First-principles data

HfAu2Zn (Fm-3m), (211) surface by r2SCAN → γ_surf 1.50 J/m2
FeCo4 (I4/m), neutral Co vacancy, Co-rich by r2SCAN → formation energy 1.79 eV
Nb3Si2 (P4/mbm) by r2SCAN+rVV10 → magnetization M 0.00 μ_B/atom
InAlN2 (Pmc21) by DD-RSH-CAM → theoretical DD-RSH-CAM band gap 2.95 eV [measured: Al0.5In0.5N (alloy, wurtzite, P63mc): optical gap = 2.56 eV (film, sputtered on sapphire, degenerate n-type 10^20-10^21 cm-3, Burstein-Moss shifted)]
Pt2MnSi (#62), neutral Mn vacancy (V_Mn) by r2SCAN → vacancy-induced Δμ_tot -4.5 μ_B
MgZnGe (#62) by r2SCAN+rVV10 → K_0 74 GPa
ZrTa2N (#129), (001) slab by RPBE → DFT (RPBE) adsorption energy for N* 0.95 eV
Ag2InAlTe2Se2 (#5) by r2SCAN+rVV10 → rigidity modulus 14 GPa, Young's modulus of elasticity 39 GPa